At the r2SCAN+rVV10 level, the reaction SiH2* → Si* + H2(g) (elimination from an adsorbed fragment; the group's H leaves with one of its own H atoms) bridging neighbouring atoms of two dimers in one row (Ge and Ge) on otherwise H-covered Si(001)-2×1, with its top layer of Ge (2.36 nm² cell) shows a R(H-H) in the transition-state geometry, new bond of 1.08 angstrom, a TS bond length of the shorter of the two Si–H bonds that are cleaved of 1.59 angstrom, a R(Si-H) in the transition-state geometry, longer of the two bonds broken of 1.64 angstrom and a lower limit of the transition-state imaginary frequency of 995 cm⁻¹.

According to r2SCAN+rVV10, the reaction SnH3* → SnH* + H2(g) (elimination from an adsorbed fragment; the group's H leaves with one of its own H atoms) at two bonded surface atoms (Ge-SnH3 and Ge-H) on otherwise H-covered Ge(110) (1.36 nm² cell) (remark: the surface rearranged as it relaxed) has a R(H-H) in the transition-state geometry, new bond of 1.31 angstrom, a TS bond length of the shorter of the two Sn–H bonds that are cleaved of 1.85 angstrom, a R(Sn-H) in the transition-state geometry, longer of the two bonds broken of 1.98 angstrom and a lower limit of the transition-state imaginary frequency of 968 cm⁻¹.

At the r2SCAN+rVV10 level, the reaction H* + H* → H2(g) (recombinative desorption) at the two atoms of one dimer (Si-H and Si-H) on biaxially strained H-covered Si(001)-(2×1), ε = −1.5% (surface supercell of 2.29 nm²) shows a R(H-H) in the transition-state geometry, new bond of 0.97 angstrom, a TS bond length of the shorter of the two Si–H bonds that are cleaved of 1.68 angstrom, a R(Si-H) in the transition-state geometry, longer of the two bonds broken of 2.11 angstrom and a lower limit of the transition-state imaginary frequency of 880 cm⁻¹.

At the r2SCAN+rVV10 level, the reaction O-H* + SiH3(NiPr2) → O-SiH2(NiPr2)* + H2 (first ligand exchange) on OH-covered a-SiO2 with 4.1 OH sites per nm² (simulation cell of area 1.45 nm²) (remark: one patch of a glass that a learned potential made) shows a H-H distance at the transition state (a bond that the reaction forms) of 0.84 Å, a TS bond length of the new Si-O bond of 2.32 angstrom, a TS bond length of the scissile O-H bond of 1.55 angstrom, a TS bond length of the scissile Si-H bond of 1.79 angstrom and a lower limit of the transition-state imaginary vibrational frequency of 561 cm⁻¹.